Calculated properties

(100)-cut slab of alpha-PbO₂-type TiO₂ (Pbcn) with 6 cationic layers and vacuum on both sides, indexed on a 4.5 × 5.5 × 4.9 Å cell, with 1 HF taken up on each face per 27 Å² cell by r2SCAN+rVV10 (remark: not checked against measurements) -> Δd_1,2/d_bulk (cation layers counted from the surface, average of both surfaces) 0.2 %, Δd_2,3/d_bulk (cation layers counted from the surface, average of both surfaces) -0.3 %, Δd_3,4/d_bulk (cation layers counted from the surface, average of both surfaces) -0.1 %
free-standing Hf₀.₅Zr₀.₅O₂ slab (parent phase: antipolar orthorhombic Pbca, orientation: (010), cation layers: 6), indexed on a 10.0 × 5.2 × 5.1 Å cell, Hf and Zr in alternate planes, with 2 × (O replaced by 2 F) on each face per 51 Å² cell by r2SCAN+rVV10 (remark: not checked against measurements) -> relaxation of the metal-layer spacing d_1,2 compared with the bulk crystal (first layer on the side with the higher vacuum energy level) -1.1 %, relaxation of the metal-layer spacing d_2,3 compared with the bulk crystal (first layer on the side with the higher vacuum energy level) 0.3 %, relaxation of the metal-layer spacing d_3,4 compared with the bulk crystal (first layer on the side with the higher vacuum energy level) -0.2 %, relaxation of the metal-layer spacing d_4,5 compared with the bulk crystal (first layer on the side with the higher vacuum energy level) 0.3 %, relaxation of the metal-layer spacing d_5,6 compared with the bulk crystal (first layer on the side with the higher vacuum energy level) -1.1 %
free-standing Al₂O₃(001) (θ parent phase, C2/m, thickness of 5 cation layers), indexed on a 11.8 × 2.9 × 5.6 Å cell, bare by r2SCAN+rVV10 (remark: this method missed its lab check) -> relaxation of the metal-layer spacing d_1,2 compared with the bulk crystal (first layer on the side with the higher vacuum energy level) 1.1 %, relaxation of the metal-layer spacing d_2,3 compared with the bulk crystal (first layer on the side with the higher vacuum energy level) 1.6 %, relaxation of the metal-layer spacing d_3,4 compared with the bulk crystal (first layer on the side with the higher vacuum energy level) -1.2 %, relaxation of the metal-layer spacing d_4,5 compared with the bulk crystal (first layer on the side with the higher vacuum energy level) -0.1 %
a free-standing (0001) film of 6 cation layers cut from wurtzite (P63mc) ZnO, bare by r2SCAN+rVV10 (remark: this method missed its lab check; the relaxation didn't fully converge; it may have no barrier to the lower form; only metastable) -> percent change in the distance between cation planes 1 and 2 with respect to the bulk (counting from the positively polarized surface) -6.2 %, percent change in the distance between cation planes 2 and 3 with respect to the bulk (counting from the positively polarized surface) -3.5 %, percent change in the distance between cation planes 3 and 4 with respect to the bulk (counting from the positively polarized surface) -4.0 %, percent change in the distance between cation planes 4 and 5 with respect to the bulk (counting from the positively polarized surface) -3.6 %, percent change in the distance between cation planes 5 and 6 with respect to the bulk (counting from the positively polarized surface) -3.1 %
substrate-free alpha-Ga₂O₃ film (R3̄c corundum) with (101̄0) orientation and 3 layers of cations, indexed on a 5.0 × 5.0 × 13.4 Å cell, bare by r2SCAN+rVV10 (remark: this method missed its lab check; the film left that phase as it relaxed, and what it became depends on the search) -> relaxation of the metal-layer spacing d_1,2 compared with the bulk crystal (first layer on the side with the higher vacuum energy level) 25.7 %, relaxation of the metal-layer spacing d_2,3 compared with the bulk crystal (first layer on the side with the higher vacuum energy level) -36.4 %